Calculated properties

r²SCAN+rVV10 gives amorphous (HfO2)0.675(Ta2O5)0.325 (remark: a learned potential made the glass) an average Born effective charge of Hf of 5.17 e, an average Born effective charge of O of -2.46 e and an average Born effective charge of Ta of 5.87 e.
r²SCAN+rVV10 predicts that amorphous Ge21Sn12Se67 (remark: a learned potential made the glass) has an average Born effective charge of Ge of 2.44 e, an average Born effective charge of Se of -1.28 e and an average Born effective charge of Sn of 2.77 e.
r²SCAN+rVV10 predicts that amorphous (HfO2)0.865(Ta2O5)0.081(ZrO2)0.054 (remark: a learned potential made the glass) has an average Born effective charge of Hf of 5.06 e, an average Born effective charge of O of -2.51 e, an average Born effective charge of Ta of 5.96 e and an average Born effective charge of Zr of 5.11 e.
r²SCAN+rVV10 gives amorphous (ZnO)0.415(SnO2)0.327(In2O3)0.132(Ga2O3)0.126 (remark: a learned potential made the glass) an average Born effective charge of Ga of 2.97 e, an average Born effective charge of In of 3.26 e, an average Born effective charge of O of -2.06 e, an average Born effective charge of Sn of 3.96 e and an average Born effective charge of Zn of 2.17 e.